KF3 (R-3m) | r2SCAN meta-GGA | density 1.87 g/cm³ | energy above competing phases 50 meV/atom | cohesive energy 2.39 eV/atom
KIOF₄ (Pm, #6) | r2SCAN meta-GGA | density 3.15 g/cm³ | cohesive energy 3.08 eV/atom
thallium cobalt fluoride (TlCoF₄) (P4/mmm, #123) | r²SCAN+U | density 6.03 g/cm³ | energy above competing phases 82 meV/atom
LiMgH₂(BH₄) (P4̄2m, #111) | r2SCAN meta-GGA | density 0.95 g/cm³ | energy above competing phases 131 meV/atom | cohesive energy 2.82 eV/atom